DFT results

PBEsol+DMFT run on Ti2GaAl3 [R-3m] finished: highest long-lived on-site d-electron moment in the paramagnetic (PM) phase = 0.136 μ_B, instantaneous d-shell moment (maximum over sites) = 1.651 μ_B
GGA-PBEsol run on ErZrCo2 [Fm-3m, No. 225], (110) in-plane biaxial strain of -3% finished: average volume per atom = 16 Å³ per atom
PET-OMat-S (machine-learned potential) run on Sc4Cu3Pd [Cmmm, No. 65] finished: lowest zone-centre optic mode frequency (negative when imaginary) = 60.35 cm-1
WC run on Sc2YS [R-3m, No. 166] finished: calculated energy band gap = 0.0 eV
SCC-DFTB+LJ (tight binding) run on C50H48N6S2 [P-1, No. 2] (remark: doubtful) finished: directionally averaged hole effective mass (harmonic mean) = 5.312 mₑ
r²SCAN run on PbSrBiSbO6 [F-43m, No. 216], at the lattice parameters of BaSrBiSbO6 finished: calculated direct band gap = 2.051 eV
HSE run on BaSn2Te3 [P-3m1, No. 164], ordered P-3m1 structure with 33% unlike-atom pairs finished: length of lattice vector a = 4.649 Å, unit-cell edge length c = 11.52 Å, ρ = 5.833 g cm⁻³, average nearest-neighbor distance ⟨d_NN⟩ = 3.265 Å
GGA-PBEsol run on LuCo2Ga2 [I4/mmm, No. 139] finished: E_f = -0.4 eV atom⁻¹